Computed values

According to HSE06 on r2SCAN geometries, an O atom (bonded to 2 In and 1 Zn at 1.93 to 2.27 Å) in amorphous InGaZnO4 of low density (4.75 g/cm³) (defect-free, quenched sample 1) (remark: such values missed their lab check; a learned potential made the glass) has a NQCC C_Q for ¹⁷O of -5.29 MHz.